We ran r2SCAN with HSE06 band edges on Ga on Ta's site in B-Ta2O5 in C2/c (in the growth that favours it most, with chemical potentials relative to the elements of -3.66 eV for Ga and -8.07 eV for Ta) (remark: not checked against measurements) and found that its charge-state 0 formation energy (E_F at the VB maximum) is 4.08 eV, its charge-state -1 formation energy (E_F at the VB maximum) is 4.92 eV, its charge-state -2 formation energy (E_F at the VB maximum) is 6.16 eV and its E_form (E_F at midgap) is 1.42 eV.
When a B dopant on an O site (B_O) in wurtzite BeO (under the most favourable growth conditions for the dopant, Δμ_B = -0.16 eV and Δμ_O = -5.95 eV relative to the elemental phases) is calculated with r2SCAN with HSE06 band edges (remark: an unsure finite-size correction; not checked against measurements), the charge-state +5 formation energy (E_F at the VB maximum) is -9.05 eV, the charge-state +4 formation energy (E_F at the VB maximum) is -6.49 eV, the charge-state +3 formation energy (E_F at the VB maximum) is -5.13 eV and the charge-state -3 formation energy (E_F at the VB maximum) is 26.24 eV.
We ran r2SCAN with HSE06 band edges on a K dopant on an Al site (K_Al) in ordered In0.125Al0.875N in Cm, No. 8 (ordered alloy structure, 2a position with 4 bonds to N averaging 1.91 Å in the host, μ − μ(element) = -1.32 eV for K and -3.06 eV for Al) (remark: a lower state may be missing; not converged with the cell's size; not checked against measurements) and found that its charge-state -2 formation energy (E_F at the VB maximum) is 10.58 eV.
We ran HSE06 hybrid DFT on a Ru dopant on a Ga site (Ru_Ga) in zinc-blende GaAs (atoms exchanged with reservoirs of the pure elements) (remark: not converged with the cell's size; a hybrid suits this metal reservoir poorly; not checked against measurements) and found that its charge-state -1 formation energy (E_F at the VB maximum) is 3.35 eV.
We ran r2SCAN+rVV10 with HSE06 band edges on a B dopant on a S site (B_S) in 2H-MoS2 in P6_3/mmc, No. 194 (under the most favourable growth conditions for the dopant, Δμ_B = -0.2 eV and Δμ_S = -1 eV relative to the elemental phases) (remark: not checked against measurements) and found that its charge-state -1 formation energy (E_F at the VB maximum) is 3.47 eV and its E_form (E_F at midgap) is 2.73 eV.
When an Al dopant on a Ti site (Al_Ti) in rutile (TiO2) (under the most favourable growth conditions for the dopant, Δμ_Al = -6.62 eV and Δμ_Ti = -7.76 eV relative to the elemental phases) is calculated with r2SCAN with HSE06 band edges (remark: not checked against measurements), the charge-state -1 formation energy (E_F at the VB maximum) is 2.09 eV and the E_form (E_F at midgap) is 0.40 eV.
We ran r2SCAN with HSE06 band edges on a Ta dopant on a Pb site (Ta_Pb) in tetragonal PbTiO3 (under the most favourable growth conditions for the dopant, Δμ_Ta = -4.48 eV and Δμ_Pb = 0 eV relative to the elemental phases) (remark: not checked against measurements) and found that its charge-state +3 formation energy (E_F at the VB maximum) is -3.18 eV and its E_form (E_F at midgap) is 1.41 eV.
We ran r2SCAN with HSE06 band edges + a hydrogenic model with r2SCAN's band mass on a La dopant on a Zn site (La_Zn) in zinc-blende ZnSe (under the most favourable growth conditions for the dopant, Δμ_La = -3.31 eV and Δμ_Zn = -0.01 eV relative to the elemental phases) (remark: not converged with the cell's size; not checked against measurements) and found that its charge-state 0 formation energy (E_F at the VB maximum) is 2.88 eV.
When a C dopant on a Zr site (C_Zr) in ordered Hf0.5Zr0.5O2 in P2_1, No. 4 (atomically ordered alloy, growth limit most favourable to defect formation, carbon and zirconium chemical potentials of -1.89 and -9.04 eV, respectively, measured from the elements) is calculated with r2SCAN with HSE06 band edges (remark: not checked against measurements), the charge-state -3 formation energy (E_F at the VB maximum) is 14.92 eV and the E_form (E_F at midgap) is 2.11 eV.
We ran r2SCAN+rVV10 with HSE06 band edges on a Sb dopant on a Se site (Sb_Se) in α-GeSe (under the most favourable growth conditions for the dopant, Δμ_Sb = -0.05 eV and Δμ_Se = -0.45 eV relative to the elemental phases) (remark: not checked against measurements) and found that its charge-state +1 formation energy (E_F at the VB maximum) is 1.41 eV, its charge-state 0 formation energy (E_F at the VB maximum) is 1.45 eV, its charge-state -1 formation energy (E_F at the VB maximum) is 1.61 eV and its E_form (E_F at midgap) is 0.94 eV.
We ran r2SCAN with HSE06 band edges on an Au dopant on a Si site (Au_Si) in β-Si3N4 (under the most favourable growth conditions for the dopant, Δμ_Au = 0 eV and Δμ_Si = -1.6 eV relative to the elemental phases) (remark: not converged with the cell's size; an unsure finite-size correction; not checked against measurements) and found that its charge-state -3 formation energy (E_F at the VB maximum) is 16.66 eV.
When an Au dopant on a C site (Au_C) in 4H-SiC (2b site, 4-fold coordinated by Si, average neighbour distance 1.88 Å, at the chemical potentials giving the lowest formation energy, μ_Au = -0.02 eV and μ_C = -0.59 eV referenced to the elements) is calculated with r2SCAN with HSE06 band edges (remark: not converged with the cell's size; not checked against measurements), the charge-state +2 formation energy (E_F at the VB maximum) is 2.92 eV, the charge-state +1 formation energy (E_F at the VB maximum) is 4.65 eV, the charge-state 0 formation energy (E_F at the VB maximum) is 7.02 eV, the charge-state -1 formation energy (E_F at the VB maximum) is 9.97 eV, the charge-state -2 formation energy (E_F at the VB maximum) is 13.46 eV and the E_form (E_F at midgap) is 6.06 eV.